Computed values

We ran PBEsol on Si substituting for Ga (4-fold site) in Ba2Au4ZnGa3 (C222) (1 in 9) and found that its substitutional energy is 0.0 eV.
We ran r2SCAN+rVV10 on a sheet of hexagonal manganese(II) bromide (P6_3mc) (2 layers) and found that its electron affinity χ is 4.0 eV.
We ran PBEsol on monoclinic Co4P4TeSe3 (Pc) and found that its incompressibility is 148 GPa.
We ran LDA on a neutral Cd-on-Ge antisite defect in tetragonal Cd2GeSe4 (I-4) (35-atom cell, from the pure elements) (remark: doubtful: it includes the strain energy of another functional's geometry) and found that its ΔEf is 1.6 eV.
When a neutral As-on-Al antisite defect in orthorhombic In3AlAs2Sb2 (Fmm2) (32-atom cell, from the pure elements) is calculated with r2SCAN+D3(BJ), the ΔEf is 2.0 eV.
We ran MVS on hexagonal magnesium boron nitride(0001) (P6_3/m) (11.2 Å film) and found that its electron affinity χ is 2.4 eV.
When a (0001)-oriented surface of hexagonal VSn2 intermetallic (P6_422) (12.1 Å film) is calculated with r²SCAN (remark: doubtful), the surface energy per unit area is 0.6 J/m².
We ran r²SCAN on tetragonal tantalum aluminum oxide Ta2AlO6(001) (P4_2/mnm) (17.9 Å film) and found that its electron affinity χ is 4.0 eV.